Ba4HfO6(01-12) surface (space group R-3c) (terminated by a half layer of Ba, with O beneath) was studied in r2SCAN, where its surface energy σ equals 0.86 J/m².